DFT results

When Ba1 Bi7 Te2 (R-3m) is calculated with r²SCAN+rVV10, the volume is 36 Å3/atom. When As1 Au1 Sr2 (Fm-3m) is calculated with r²SCAN, the volume is 28 Å3/atom.